DFT results

We ran MS-B86bl on AuRhTa12Sb2 [#25] ((001) in-plane biaxial strain of -0.8%) and found that its density of states N(E) averaged over approximately EF ± 0.4 eV is 0.801 states/eV per atom.
When Sc3Se2S2 [C2/m] (+2% uniaxial strain along [010]) is calculated with r2SCAN meta-GGA, the a-axis lattice constant is 13.88 Å, the lattice parameter b is 3.872 Å, the cell length c is 6.545 Å, the density is 3.755 g/cm3, the mean nearest-neighbour distance is 2.614 Å and the smallest first-neighbour distance of scandium is 2.562 Å.
We ran r2SCAN meta-GGA on TiTaO4 [I41/a] (at 20 GPa) and found that its net magnetic moment μ is 0.17 μB per atom.
We ran PBEsol+SOC on NiBa2P2 [#139] and found that its net magnetic moment μ is 0.22 μB per atom.